- SiO$_{2}$/4H-SiC(11$\bar{2}$0) system with nitrogen incorporation, Si atom (bonded to 4 C at 1.88 to 1.94 Å; 3.4 Å from the defect's centre; 3.7 Å into the 4H-SiC from the interface) at interstitial H (charge +1; 3.3 Å into the 4H-SiC from the interface) in a stack: PBEsol ΔSCF on HSE06 geometries (remark: atoms' shifts narrowly missed their lab check; one small model of the interface; the frozen core made Si's shifts 12% too large in test molecules) core-level Si 2p binding-energy shift (relative to the same atom without the defect) 0.47 eV, initial-state part of the Si 2p shift (relative to the same atom without the defect) 0.48 eV, final-state (screening) part of the Si 2p shift (relative to the same atom without the defect) -0.01 eV
- Si$_{2}$N$_{2}$O/Si(001), Si atom (bonded to 1 N at 1.76 Å and 3 Si at 2.35 to 2.47 Å; 1.3 Å from the defect's centre; 0.7 Å into the Si from the interface) at an O vacancy (charge 0; 0.5 Å into the amorphous Si2N2O from the interface) in a stack: r²SCAN ΔSCF on HSE06 geometries (remark: atoms' shifts narrowly missed their lab check; one small model of the interface; the frozen core made Si's shifts 12% too large in test molecules) core-level Si 2p binding-energy shift (relative to the same atom without the defect) -0.61 eV
- SiO2 on Si0.75Ge0.25(001) strained to Si, Si atom (bonded to 3 Si at 2.35 to 2.43 Å; 2.0 Å from the defect's centre; 6.6 Å into the Si0.75Ge0.25 from the interface) at a Ge vacancy (charge -1; spin moment 1 μB; 7.7 Å into the Si0.75Ge0.25 from the interface) in a stack: r²SCAN ΔSCF on HSE06 geometries (remark: atoms' shifts narrowly missed their lab check; one small model of the interface; the alloy is an ordered stand-in; the mean of any spin-split line; the frozen core made Si's shifts 12% too large in test molecules) core-level Si 2p binding-energy shift (relative to the same atom without the defect) -0.63 eV
- 4H-SiC, vanadium-on-Si substitution, 4H polytype, charge +1, on the Si site with 4 C at 1.89 to 1.90 Å, atom: Si with 4 C at 1.87 to 1.91 Å, 3.1 Å from the defect: r²SCAN ΔSCF (remark: such values missed their lab check; the frozen core may make Si's shifts 10 to 20% too large) core-level Si 2p binding-energy shift (relative to the same site in the perfect crystal) 0.47 eV, core-level Si 2p binding-energy shift (relative to the mean over Si's sites in the perfect crystal) 0.45 eV, initial-state part of the Si 2p shift (relative to the same site in the perfect crystal) 0.52 eV, final-state (screening) part of the Si 2p shift (relative to the same site in the perfect crystal) -0.05 eV
- SiO2 on Si(001) (model 3), Si atom (bonded to 1 H at 1.49 Å and 3 Si at 2.32 to 2.33 Å; bonded to the added H; 2.0 Å into the Si from the interface) at a Si vacancy with added H (charge -1; 3.0 Å into the Si from the interface) in a stack: r²SCAN ΔSCF on HSE06 geometries (remark: atoms' shifts narrowly missed their lab check; one small model of the interface; atoms move off their sites; the frozen core made Si's shifts 12% too large in test molecules) core-level Si 2p binding-energy shift (relative to the same atom without the defect) -0.35 eV
- HfSiO$_{4}$/Si(001), Si atom (bonded to 1 O at 1.67 Å, 2 Si at 2.36 to 2.37 Å and 1 Hf at 2.79 Å; 1.3 Å from the defect's centre; 0.4 Å into the Si from the interface) at an O vacancy (charge 0; 0.4 Å into the amorphous HfSiO4 from the interface) in a stack: r²SCAN ΔSCF on HSE06 geometries (remark: atoms' shifts narrowly missed their lab check; one small model of the interface; the frozen core made Si's shifts 12% too large in test molecules) core-level Si 2p binding-energy shift (relative to the mean line inside the Si without the defect) 0.29 eV
- orthorhombic Hf0.5Zr0.5O2(100) on amorphous SiO2, Si atom (bonded to 3 O at 1.63 to 1.64 Å and 1 Si at 2.33 Å; 1.3 Å from the defect's centre; 5.2 Å into the amorphous SiO2 from the interface) at an O vacancy (charge 0; 5.8 Å into the amorphous SiO2 from the interface) in a stack: r²SCAN ΔSCF on HSE06 geometries (remark: atoms' shifts narrowly missed their lab check; one small model of the interface; the alloy is an ordered stand-in; the frozen core made Si's shifts 12% too large in test molecules) core-level Si 2p binding-energy shift (relative to the mean line inside the amorphous SiO2 without the defect) -0.85 eV
- (001) silicon with Hf$_{0.5}$Zr$_{0.5}$O$_{2}$ over an interlayer of SiO$_{2}$, Si atom (bonded to 1 O at 1.68 Å and 3 Si at 2.39 to 2.49 Å; 1.3 Å from the defect's centre; 0.3 Å into the Si from the Si/SiO2 interface at the channel's upper face) at an O vacancy (charge 0; 0.1 Å into the amorphous SiO2 from the Si/SiO2 interface at the channel's upper face) in a stack: r²SCAN ΔSCF on HSE06 geometries (remark: atoms' shifts narrowly missed their lab check; one small model of the interface; the frozen core made Si's shifts 12% too large in test molecules) core-level Si 2p binding-energy shift (relative to the same atom without the defect) -0.69 eV
- HfO$_{2}$/SiO$_{2}$/Si$_{0.75}$Ge$_{0.25}$(001) (channel strained to Si), Si atom (bonded to 1 H at 1.49 Å, 2 Si at 2.35 to 2.36 Å and 1 Ge at 2.40 Å; bonded to the added H; 1.5 Å into the Si0.75Ge0.25 from the Si0.75Ge0.25/SiO2 interface at the channel's upper face) at a Si vacancy with added H (charge 0; spin moment 1 μB; 2.7 Å into the Si0.75Ge0.25 from the Si0.75Ge0.25/SiO2 interface at the channel's upper face) in a stack: HSE06 ΔSCF (remark: atoms' shifts narrowly missed their lab check; one small model of the interface; the alloy is an ordered stand-in; the mean of any spin-split line; the frozen core made Si's shifts 12% too large in test molecules) core-level Si 2p binding-energy shift (relative to the mean line inside the Si0.75Ge0.25 without the defect) -0.10 eV
- SiO$_{2}$ with an underlying Si$_{3}$N$_{4}$ layer, Si atom (bonded to 1 O at 1.63 Å and 3 N at 1.72 to 1.80 Å; bonded to the added O; 3.1 Å into the amorphous Si3N4 from the interface) at interstitial O (charge +1; spin moment 1 μB; 2.9 Å into the amorphous Si3N4 from the interface) in a stack: r²SCAN ΔSCF on HSE06 geometries (remark: atoms' shifts narrowly missed their lab check; one small model of the interface; the mean of any spin-split line; atoms move off their sites; the frozen core made Si's shifts 12% too large in test molecules) core-level Si 2p binding-energy shift (relative to the mean line inside the amorphous Si3N4 without the defect) 1.17 eV
- monoclinic HfO2(001) on amorphous SiO2, Si atom (bonded to 4 O at 1.62 to 1.67 Å; 5.1 Å from the defect's centre; 0.6 Å into the amorphous SiO2 from the interface) at interstitial H (charge +1; 0.6 Å into the amorphous SiO2 from the interface) in a stack: HSE06 ΔSCF (remark: atoms' shifts narrowly missed their lab check; one small model of the interface; the frozen core made Si's shifts 12% too large in test molecules) core-level Si 2p binding-energy shift (relative to the mean line inside the amorphous SiO2 without the defect) 0.18 eV
- pseudomorphic Si0.5Ge0.5 on Si(001), Si atom (bonded to 4 Si at 2.34 to 2.35 Å; 2.6 Å from the defect's centre; 7.5 Å into the Si from the interface) at interstitial H (charge -1; 7.3 Å into the Si from the interface) in a stack: HSE06 ΔSCF (remark: atoms' shifts narrowly missed their lab check; one small model of the interface; the frozen core made Si's shifts 12% too large in test molecules) core-level Si 2p binding-energy shift (relative to the same atom without the defect) -0.51 eV
- Si4O5N2 on Si(001), Si atom (bonded to 2 O at 1.64 to 1.67 Å, 1 N at 1.73 Å and 1 Si at 2.42 Å; 1.5 Å from the defect's centre; 1.5 Å into the amorphous Si4O5N2 from the interface) at an N vacancy (charge 0; spin moment 1 μB; 0.4 Å into the amorphous Si4O5N2 from the interface) in a stack: HSE06 ΔSCF (remark: atoms' shifts narrowly missed their lab check; one small model of the interface; the mean of any spin-split line; the frozen core made Si's shifts 12% too large in test molecules; includes this model's interface dipole) core-level Si 2p binding-energy shift (relative to the mean line inside the Si without the defect) 2.53 eV
- Si, Pt–Bi defect pair (PtSi–BiSi), charge +1, atom: Si with 1 Pt at 2.34 Å and 3 Si at 2.35 to 2.38 Å, 2.3 Å from the defect: r²SCAN ΔSCF (remark: such values missed their lab check; the ground state's spin is unsure; one k-point can split like atoms by about 0.3 eV; the frozen core may make Si's shifts 10 to 20% too large; less sure, as charge may have moved towards the hole) core-level Si 2p binding-energy shift (relative to the perfect crystal) 0.46 eV, final-state (screening) part of the Si 2p shift (relative to the perfect crystal) -0.16 eV
- Si3N4 on the polar faces of Al0.25Ga0.75N, Si atom (bonded to 4 N at 1.71 to 1.78 Å; 3.4 Å from the defect's centre; 3.2 Å into the amorphous Si3N4 from the interface at the N face (000-1) of Al0.25Ga0.75N) at an N vacancy (charge +3; 4.0 Å into the amorphous Si3N4 from the interface at the N face (000-1) of Al0.25Ga0.75N) in a stack: PBEsol ΔSCF on HSE06 geometries (remark: atoms' shifts narrowly missed their lab check; one small model of the interface; the frozen core made Si's shifts 12% too large in test molecules) core-level Si 2p binding-energy shift (relative to the same atom without the defect) 1.58 eV, initial-state part of the Si 2p shift (relative to the same atom without the defect) 1.69 eV, final-state (screening) part of the Si 2p shift (relative to the same atom without the defect) -0.11 eV
- SiO$_{2}$ layer on the (1$\bar{1}$00) surface of GaN, Si atom (bonded to 3 O at 1.59 to 1.85 Å and 1 Ga at 2.51 Å; 1.8 Å from the defect's centre; 0.9 Å into the amorphous SiO2 from the interface) at an N vacancy (charge +1; 0.6 Å into the GaN from the interface) in a stack: r²SCAN ΔSCF on HSE06 geometries (remark: atoms' shifts narrowly missed their lab check; one small model of the interface; atoms move off their sites; the frozen core made Si's shifts 12% too large in test molecules) core-level Si 2p binding-energy shift (relative to the mean line inside the amorphous SiO2 without the defect) -0.08 eV